{"compound": "intermetallic Pd2Cu5Au", "space_group": "I4/mmm", "method": "DFT-r2SCAN", "bulk elastic modulus [GPa]": 167}
{"compound": "intermetallic YPd2Cu2Ag", "space_group": "Imm2", "method": "DFT-r2SCAN", "bulk elastic modulus [GPa]": 131}